Calculated properties

Task: estimate the harmonic transition-state theory on r2SCAN+rVV10//rev-vdW-DF2 result for the reaction H2O* → OH* + H* on Ru(0001) precovered with 1.3 dmbd per nm² (1.59 nm² cell, dmbd: 2,3-dimethylbutadiene) (remark: the same calculation in rev-vdW-DF2 missed its lab check on clean surfaces' barriers).
Answer: lg(k_fwd/s⁻¹) at 200 °C 6.6, lg(k_fwd/s⁻¹) at 300 °C 7.6, lg(k_fwd/s⁻¹) at 400 °C 8.4 and lg(k_rev/s⁻¹) at 300 °C, site-normalised, unit coverages 3.2

Task: estimate the harmonic transition-state theory on r2SCAN+rVV10//rev-vdW-DF2 result for the reaction CH3CH* + O* → CH3C* + OH* on Ir(100) (remark: the same calculation in rev-vdW-DF2 missed its lab check on barriers; a lower minimum lies just before the saddle).
Answer: log10(kf/s⁻¹) at 200 °C, per site at unit coverages 9.6, log10(kf/s⁻¹) at 300 °C, per site at unit coverages 10.1 and log10(kf/s⁻¹) at 400 °C, per site at unit coverages 10.5

Task: estimate the harmonic transition-state theory on rev-vdW-DF2 result for HCOOH* → CHOH* + O* on Mo(110) precovered with 2.7 CH2CHCH2/nm² (A = 1.12 nm²) (remark: this method missed its lab check on clean surfaces' barriers).
Answer: lg(k_fwd/s⁻¹) at 200 °C 8.8, lg(k_fwd/s⁻¹) at 300 °C 9.6 and lg(k_fwd/s⁻¹) at 400 °C 10.1

Task: estimate the harmonic transition-state theory on rev-vdW-DF2 result for the reaction Rh(CH2CHCHCH2)(Cp)* + O* → Rh(CH2CHCCH2)(Cp)* + OH* on Rh(111) precovered with 10.2 O per nm² (1.57 nm² cell) (remark: this method missed its lab check on clean surfaces' barriers; an adsorbate's ring lies on the surface, and has nearly left its metal; the barrier may be too high, as the path starts above the reactants' lowest state; may be too fast, as any rise to the separated fragments isn't counted).
Answer: log10(kf/s⁻¹) at 200 °C, per site at unit coverages -5.4, log10(kf/s⁻¹) at 300 °C, per site at unit coverages -2.0 and log10(kf/s⁻¹) at 400 °C, per site at unit coverages 0.4